First-principles data

compound  space group  case  method  remark  result
pristine Ru(0001) vs. AlN(0001) (top Al layer capped with 75% NH2 and 25% NH3)  -  initial uptake of tricarbonyl(2,3-dimethylbutadiene)ruthenium with no inhibitor, precursor at 10 Pa  transition-state theory on optB88-vdW//r²SCAN+rVV10 (no better than guessing on published processes)  r2SCAN+rVV10 missed its lab check on sticking probabilities; first steps on ideal surfaces, not a film's selectivity; this approach missed its lab check on selectivity; uptake on AlN may be too low; uptake on Ru(0001) may be too high  log10 of the uptake rate on Ru(0001) over that on AlN (150 °C) 16.2; log10 of the uptake rate on Ru(0001) over that on AlN (250 °C) 13.8; log10 of the uptake rate on Ru(0001) over that on AlN (350 °C) 12.2
anatase TiO2  I41/amd  interstitial Mn, in the lowest form on its migration path  GGA-PBEsol  the supercell may bias an open shell's anisotropy; not checked against measurements  lowest principal value of the elastic dipole (positive if it expands the crystal) (charge +3, Fermi level at the valence band top) 9.5 eV; middle principal value of the elastic dipole (positive if it expands the crystal) (charge +3, Fermi level at the valence band top) 16.3 eV; highest principal value of the elastic dipole (positive if it expands the crystal) (charge +3, Fermi level at the valence band top) 17.1 eV
HfO2 on InGaZnO4 (both amorphous)  -  Zn atom (bonded to 3 O at 1.91 to 1.99 Å; 2.9 Å into the amorphous InGaZnO4 from the interface) in a stack  HSE  one small model of the interface  intrinsic-atomic-orbital (IAO) charge of Zn (ground state) 1.48 e
AlCl on hydroxylated α-cristobalite SiO2(101) with 4.9 Q3 silanols per nm²  -  coverage 0.61 per nm², intact  r²SCAN+rVV10  at best metastable, as a reacted form is lower in r2SCAN+rVV10  net Bader charge on the adsorbate 0.16 e; vacuum level shift on adsorption 0.37 eV